Calculated properties

| Crystal | Symmetry | System | Method | Work function [eV] |
|---|---|---|---|---|
| CuFe3Pd4 | P4/mmm | (104)-oriented surface | r2SCAN meta-GGA | 4.67 |
| NZnZr3 | Cmcm | (011)-oriented surface | r2SCAN meta-GGA | 3.55 |
| FeNiPt6 | P4/mmm | (112)-oriented surface | r2SCAN meta-GGA | 5.29 |
| CoMn2Sn | Imm2 | (100)-oriented surface | r2SCAN meta-GGA | 3.90 |